compound; space group; theory; compression modulus [GPa]
CoLi3NaO6Te; No. 5; r2SCAN+U; 94